First-principles data

Task: estimate the LAK on r2SCAN geometries result for an O atom (bonded to 2 In and 1 Ga; 2.69 Å from the defect) at interstitial H (charge +1; as a hydroxyl; nearest metals Ga at 2.2 Å, Ga at 2.4 Å, Ga at 2.5 Å, In at 2.9 Å and Ga at 3.3 Å) in In-Ga-O in the amorphous phase (In:Ga at. ratio 1:2) (remark: such values missed their lab check; a learned potential made the glass).
Answer: ¹⁷O NMR quadrupolar coupling parameter C_Q 5.56 MHz

Q: What does LAK on r2SCAN geometries give for an O atom (bonded to 2 In and 2 Zn; 3.81 Å from the defect) at an O vacancy (charge +2; the missing O was bonded to 2 In, 1 Ga and 1 Zn; nearest metals In at 2.4 Å, In at 2.5 Å, Ga at 2.6 Å, Zn at 2.9 Å and Zn at 3.0 Å) in a-In–Ga–Zn–O with cation ratio In:Ga:Zn = 3:2:1 (remark: such values missed their lab check; a learned potential made the glass)?
A: The ¹⁷O NMR quadrupolar coupling parameter C_Q is 2.19 MHz.

Task: estimate the LAK on r2SCAN geometries result for an O atom (bonded to 1 In and 2 Ga; to 2 In and 2 Ga without the defect; 1.74 Å from the defect) at interstitial H (charge -1; as a hydroxyl; nearest metals In at 2.4 Å, Ga at 2.4 Å, In at 2.6 Å, In at 2.6 Å and In at 3.1 Å) in In-Ga-O in the amorphous phase (In:Ga at. ratio 2:1) (remark: such values missed their lab check; a learned potential made the glass; metals trap two of the electrons, and in HSE06 such forms are almost never as stable as charge +1; includes a lasting rearrangement of the glass).
Answer: ¹⁷O NMR quadrupolar coupling parameter C_Q 3.06 MHz

Task: estimate the LAK on r2SCAN geometries result for an O atom (bonded to 2 Ga and 1 Zn; 3.67 Å from the defect) at an O vacancy (charge +2; the missing O was bonded to 2 Ga and 1 Zn; nearest metals Zn at 1.8 Å, Ga at 2.1 Å, Ga at 2.6 Å, Zn at 3.0 Å and Ga at 3.3 Å) in Ga-Zn-O in the amorphous phase (Ga:Zn at. ratio 2:1) (remark: such values missed their lab check; a learned potential made the glass).
Answer: ¹⁷O NMR quadrupolar coupling parameter C_Q 2.07 MHz

Q: What does LAK on r2SCAN geometries give for an O atom (bonded to 2 In and 2 Ga; 3.67 Å from the defect) at an O vacancy (charge 0; the missing O was bonded to 2 In and 2 Ga; nearest metals Ga at 1.3 Å, In at 1.9 Å, In at 2.2 Å, Ga at 2.6 Å and Ga at 3.6 Å) in In-Ga-O in the amorphous phase (In:Ga at. ratio 1:1) (remark: such values missed their lab check; a learned potential made the glass)?
A: The ¹⁷O NMR quadrupolar coupling parameter C_Q is -2.33 MHz.

Task: estimate the r2SCAN with semicore states result for an O atom (bonded to 3 In and 1 Zn at 1.97 to 2.28 Å) in In-Zn-O in the amorphous phase (In:Zn at. ratio 2:1) (pristine, quenched model 8) (remark: such values missed their lab check; a learned potential made the glass).
Answer: ¹⁷O NMR quadrupolar coupling parameter C_Q -2.11 MHz

Task: estimate the LAK on r2SCAN geometries result for an O atom (neighbours Ga at 1.79 Å (which has 3 O), Zn at 1.92 Å (4 O), In at 2.22 Å (6 O); 2.28 Å from the defect) at an O vacancy holding one H (charge +1; as H on metal; the missing O was bonded to 1 In, 1 Ga and 1 Zn; nearest metals Ga at 1.9 Å, In at 2.1 Å, Zn at 2.2 Å, Ga at 3.5 Å and Zn at 3.6 Å) in a-In–Ga–Zn–O with cation ratio In:Ga:Zn = 1:4:1 (remark: such values missed their lab check; a learned potential made the glass).
Answer: ¹⁷O NMR quadrupolar coupling parameter C_Q 5.03 MHz and EFG asymmetry parameter η 0.52

Task: estimate the LAK on r2SCAN geometries result for an O atom (bonded to 3 In and 1 Zn at 1.98 to 2.48 Å) in amorphous In-Zn oxide (In:Zn = 1:1) (defect-free, quenched sample 7) (remark: such values missed their lab check; a learned potential made the glass).
Answer: ¹⁷O NMR quadrupolar coupling parameter C_Q -1.35 MHz

Q: What does r2SCAN with semicore states give for an O atom (bonded to 1 Ga and 3 Zn at 1.88 to 2.11 Å) (the higher in coupling of 2 such) in Ga-Zn-O in the amorphous phase (Ga:Zn at. ratio 1:1) (pristine, quenched model 4) (remark: such values missed their lab check; a learned potential made the glass)?
A: The ¹⁷O NMR quadrupolar coupling parameter C_Q is 2.34 MHz.

Task: estimate the LAK on r2SCAN geometries result for an O atom (bonded to 4 Zn; 3.37 Å from the defect) at interstitial H (charge -1; as H on metal; nearest metals Zn at 1.7 Å, Zn at 1.7 Å, Zn at 2.6 Å, Zn at 2.7 Å and Zn at 2.9 Å) in amorphous In-Zn oxide (In:Zn = 1:2) (remark: such values missed their lab check; a learned potential made the glass; usually not the lowest form at this charge; includes a lasting rearrangement of the glass).
Answer: ¹⁷O NMR quadrupolar coupling parameter C_Q -2.95 MHz

Q: What does LAK on r2SCAN geometries give for an O atom (bonded to 4 Zn at 1.95 to 2.01 Å) in Ga-Zn-O in the amorphous phase (Ga:Zn at. ratio 1:5) (pristine, quenched model 6) (remark: such values missed their lab check; a learned potential made the glass)?
A: The ¹⁷O NMR quadrupolar coupling parameter C_Q is 2.06 MHz.

Q: What does HSE06 on r2SCAN geometries give for an O atom (bonded to 2 In, 1 Ga and 1 Zn; 3.12 Å from the defect) at an O vacancy (charge 0; the missing O was bonded to 2 Ga and 1 Zn; nearest metals Zn at 1.6 Å, Ga at 1.7 Å, Ga at 2.3 Å, Ga at 2.8 Å and Zn at 3.7 Å) in a-In–Ga–Zn–O with cation ratio In:Ga:Zn = 1:2:1 (remark: such values missed their lab check; a learned potential made the glass)?
A: The ¹⁷O NMR quadrupolar coupling parameter C_Q is 1.96 MHz.

Task: estimate the HSE06 on r2SCAN geometries result for an O atom (bonded to 2 In and 2 Zn; 2.59 Å from the defect) at an O vacancy (charge 0; the missing O was bonded to 2 In and 2 Zn; nearest metals In at 1.6 Å, In at 1.8 Å, Zn at 2.3 Å, Zn at 2.5 Å and Zn at 3.2 Å) in amorphous In-Ga-Zn oxide (In:Ga:Zn = 3:1:1) (remark: such values missed their lab check; a learned potential made the glass; includes a lasting rearrangement of the glass).
Answer: ¹⁷O NMR quadrupolar coupling parameter C_Q -2.08 MHz

Q: What does r2SCAN with semicore states give for an O atom (bonded to 2 Ga and 1 Zn at 1.82 to 2.02 Å) in a-In–Ga–Zn–O with cation ratio In:Ga:Zn = 2:3:1 (pristine, quenched model 7) (remark: such values missed their lab check; a learned potential made the glass)?
A: The ¹⁷O NMR quadrupolar coupling parameter C_Q is 5.99 MHz.

Q: What does LAK on r2SCAN geometries give for an O atom (bonded to 1 In and 2 Ga; 3.75 Å from the defect) at an O vacancy (charge 0; the missing O was bonded to 1 In and 2 Ga; nearest metals Ga at 1.3 Å, Ga at 1.8 Å, In at 2.4 Å, Ga at 3.3 Å and Ga at 3.6 Å) in amorphous In-Ga oxide (In:Ga = 1:5) (remark: such values missed their lab check; a learned potential made the glass)?
A: The ¹⁷O NMR quadrupolar coupling parameter C_Q is 4.20 MHz.

Task: estimate the LAK on r2SCAN geometries result for an O atom (bonded to 4 In at 2.12 to 2.28 Å) (the higher in coupling of 2 such) in a-In2O3 (pristine, quenched model 7) (remark: such values missed their lab check; a learned potential made the glass).
Answer: ¹⁷O NMR quadrupolar coupling parameter C_Q 2.09 MHz

Q: What does LAK on r2SCAN geometries give for an O atom (bonded to 1 Ga and 2 Zn; 3.65 Å from the defect) at an O vacancy (charge +2; the missing O was bonded to 1 In, 1 Ga and 1 Zn; nearest metals Ga at 2.4 Å, In at 2.5 Å, Zn at 2.6 Å, Ga at 2.8 Å and Zn at 3.3 Å) in InGaZnO4 in a low-density amorphous state at 5.24 g/cm³ (remark: such values missed their lab check; a learned potential made the glass)?
A: The ¹⁷O NMR quadrupolar coupling parameter C_Q is 3.07 MHz.

Q: What does r2SCAN with semicore states give for an O atom (bonded to 3 In and 1 Ga at 1.98 to 2.32 Å) in amorphous In-Ga oxide (In:Ga = 3:1) (defect-free, quenched sample 6) (remark: such values missed their lab check; a learned potential made the glass)?
A: The ¹⁷O NMR quadrupolar coupling parameter C_Q is 3.05 MHz.

Task: estimate the HSE06 on r2SCAN geometries result for an O atom (bonded to 1 In and 3 Zn; 3.34 Å from the defect) at an O vacancy holding one H (charge +1; as H on metal; the missing O was bonded to 2 In and 2 Zn; nearest metals Zn at 1.9 Å, Zn at 2.2 Å, In at 2.4 Å, In at 2.4 Å and Zn at 3.1 Å) in In-Zn-O in the amorphous phase (In:Zn at. ratio 1:3) (remark: such values missed their lab check; a learned potential made the glass).
Answer: ¹⁷O NMR quadrupolar coupling parameter C_Q -2.78 MHz

Q: What does LAK on r2SCAN geometries give for an O atom (bonded to 4 Zn; 2.68 Å from the defect) at interstitial H (charge +1; as a hydroxyl; nearest metals Zn at 2.3 Å, Zn at 2.5 Å, Ga at 2.6 Å, Zn at 2.8 Å and Zn at 2.9 Å) in Ga-Zn-O in the amorphous phase (Ga:Zn at. ratio 1:2) (remark: such values missed their lab check; a learned potential made the glass)?
A: The ¹⁷O NMR quadrupolar coupling parameter C_Q is -1.86 MHz.

Task: estimate the r2SCAN result for an O atom (bonded to 3 In and 1 Ga; 2.75 Å from the defect) at interstitial H (charge -1; as H on metal; nearest metals In at 1.8 Å, Zn at 1.9 Å, Ga at 2.7 Å, Zn at 2.8 Å and In at 3.6 Å) in amorphous In-Ga-Zn oxide (In:Ga:Zn = 2:1:2) (remark: such values missed their lab check; a learned potential made the glass; usually not the lowest form at this charge; includes a lasting rearrangement of the glass).
Answer: ¹⁷O NMR quadrupolar coupling parameter C_Q 3.45 MHz and EFG asymmetry parameter η 0.71

Q: What does r2SCAN with semicore states give for an O atom (bonded to 3 Ga at 1.89 to 1.92 Å) (the lower in coupling of 2 such) in Ga-Zn-O in the amorphous phase (Ga:Zn at. ratio 5:1) (pristine, quenched model 5) (remark: such values missed their lab check; a learned potential made the glass)?
A: The ¹⁷O NMR quadrupolar coupling parameter C_Q is 4.44 MHz.

Task: estimate the r2SCAN result for an O atom (bonded to 3 Ga; 2.91 Å from the defect) at an O vacancy holding one H (charge +1; as H on metal; the missing O was bonded to 3 Ga; nearest metals Ga at 1.7 Å, Ga at 1.9 Å, Ga at 2.8 Å, Ga at 2.9 Å and Ga at 3.2 Å) in a-Ga2O3 (remark: such values missed their lab check; a learned potential made the glass).
Answer: ¹⁷O NMR quadrupolar coupling parameter C_Q 3.30 MHz and EFG asymmetry parameter η 0.48

Q: What does HSE06 on r2SCAN geometries give for an O atom (bonded to 3 In; 2.97 Å from the defect) at an O vacancy (charge 0; the missing O was bonded to 3 In; nearest metals In at 1.7 Å, In at 1.8 Å, In at 2.1 Å, In at 3.5 Å and In at 3.8 Å) in In-Zn-O in the amorphous phase (In:Zn at. ratio 5:1) (remark: such values missed their lab check; a learned potential made the glass; it may ionize in a larger cell)?
A: The ¹⁷O NMR quadrupolar coupling parameter C_Q is 5.73 MHz.

Q: What does r2SCAN with semicore states give for an O atom (bonded to 2 In and 1 Ga at 1.82 to 2.16 Å) in a-In–Ga–Zn–O with cation ratio In:Ga:Zn = 5:1:6 (pristine, quenched model 7) (remark: such values missed their lab check; a learned potential made the glass)?
A: The ¹⁷O NMR quadrupolar coupling parameter C_Q is 5.67 MHz.